[ωB97M-V/C-PCM//B3LYP-D4] aqueous cleavage of the Si-Si bond of Si(OH)3-SiH2CH3 (a cluster model of carbon-doped silicon) by F⁻, extra explicit waters: 3, etchant: 1 M, mechanism: associative (remark: this method missed its lab check; in ωB97M-V/SMD it lies below a neighboring minimum, so is no barrier from that side): Gibbs energy of the third transition state relative to the separated reactants (H transfer, 25 °C) = 37.9 kJ/mol
[harmonic transition-state theory on RPBE//rev-vdW-DF2] reaction Rh(Me-amd)(CO)2* → Rh(Me-amd)(CO)* + CO* on Rh(111) precovered with 10.2 H per nm², 1.57 nm² cell, Me-amd: N,N'-dimethylacetamidinate (remark: may be too fast, as any rise to the separated fragments isn't counted): log10 of the reaction probability per collision from the gas (300 °C, if the layer doesn't block it) = -3.9